## monoclinic Cu₂CdGeTe₃S in Cm
GW (G₀W₀@HSE06) results
Z(VBM): 0.76
QP renormalization factor Z_CBM: 0.78

## tetragonal AgCuGa₂Se₄ in I4̄
GW (G₀W₀@r²SCAN) results
Z(VBM): 0.71
QP renormalization factor Z_CBM: 0.78

## rhombohedral La₃BiO₆ in R3̄
GW (G₀W₀@r²SCAN) results
Z(VBM): 0.77
QP renormalization factor Z_CBM: 0.81

## monoclinic LuYO₂(O₂) in Cm
GW (G₀W₀@r²SCAN) results
Z(VBM): 0.78
QP renormalization factor Z_CBM: 0.81

## orthorhombic Cu₂CdSiTe₂Se₂ in Fmm2
GW (G₀W₀@r²SCAN) results
Z(VBM): 0.72
QP renormalization factor Z_CBM: 0.76

## cubic ordered InSb₀.₁₂₅As₀.₈₇₅ in F4̄3m
GW (G₀W₀@HSE06) results
Z(VBM): 0.75
QP renormalization factor Z_CBM: 0.77

## Ag2CdGeTe3Se in Cm
GW (G₀W₀@HSE06) results
Z(VBM): 0.75
QP renormalization factor Z_CBM: 0.76

## CuZn2InSe4 in I-42m
GW (G₀W₀@r²SCAN) results
Z(VBM): 0.71
QP renormalization factor Z_CBM: 0.79

## tetragonal ordered PbZr₀.₇₅Ti₀.₂₅O₃ in I4mm
GW (G₀W₀@r²SCAN) results
Z(VBM): 0.77
QP renormalization factor Z_CBM: 0.83
calculated band gap including spin-orbit coupling: 3.52 eV

## BaYCuS3 in Cmcm
GW (G₀W₀@r²SCAN) results
Z(VBM): 0.73
QP renormalization factor Z_CBM: 0.80

## monoclinic NiP₂
GW (G₀W₀@r²SCAN) results
Z(VBM): 0.67
QP renormalization factor Z_CBM: 0.77

## orthorhombic PbCdO₃ in Pnma
GW (G₀W₀@HSE06) results
Z(VBM): 0.75
QP renormalization factor Z_CBM: 0.80
calculated band gap including spin-orbit coupling: 1.14 eV
calculated lowest direct energy gap with spin–orbit effects: 1.14 eV

## HgZn2O3 in Fdd2
GW (G₀W₀@HSE06) results
Z(VBM): 0.74
QP renormalization factor Z_CBM: 0.80

## delafossite CuTaN₂
GW (G₀W₀@r²SCAN) results
Z(VBM): 0.71
QP renormalization factor Z_CBM: 0.77

## stannite-type Cu₂CdSnTe₄
GW (G₀W₀@HSE06) results
Z(VBM): 0.74
QP renormalization factor Z_CBM: 0.78

## Ag2Ga2Se3S in C2
GW (G₀W₀@r²SCAN) results
Z(VBM): 0.76
QP renormalization factor Z_CBM: 0.79

## tetragonal AgHg₂InS₄ in I4̄2m
GW (G₀W₀@HSE06) results
Z(VBM): 0.76
QP renormalization factor Z_CBM: 0.79

## monoclinic Cu2SiS3 in Cc
GW (G₀W₀@r²SCAN) results
Z(VBM): 0.72
QP renormalization factor Z_CBM: 0.78

## orthorhombic YCuHfS₄ in Imma
GW (G₀W₀@HSE06) results
Z(VBM): 0.75
QP renormalization factor Z_CBM: 0.80

## tetragonal AgGa₂AsSe₂ in I4̄m2
GW (G₀W₀@r²SCAN) results
Z(VBM): 0.71
QP renormalization factor Z_CBM: 0.73

## sulvanite Cu₃NbSe₄ in P4̄3m
GW (G₀W₀@r²SCAN) results
Z(VBM): 0.72
QP renormalization factor Z_CBM: 0.74

## monoclinic Ag₃SbSe₂S₂ in C2
GW (G₀W₀@r²SCAN) results
Z(VBM): 0.73
QP renormalization factor Z_CBM: 0.75

## monoclinic AgGeSbO₅ in C2/c
GW (G₀W₀@r²SCAN) results
Z(VBM): 0.78
QP renormalization factor Z_CBM: 0.83

## tetragonal Sr₃Lu₂O₆ in I4/mmm
GW (G₀W₀@r²SCAN) results
Z(VBM): 0.77
QP renormalization factor Z_CBM: 0.84